DFT results

r2SCAN+U run on YCrF6 (space group Fm-3m) finished: energy above the convex hull = 47 meV atom⁻¹, density ρ = 3.12 g/cc
r2SCAN+U shifted to the HSE06 gap run on CaNiCrO(PO4)2 (space group Pnma) finished: n(0) = 1.82, ion-clamped dielectric constant = 3.30, refractive index at 589 nm = 1.87, static electronic birefringence = 0.127, Δn(589 nm) = 0.184, direct absorption onset at α = 1 μm⁻¹ = 3.06 eV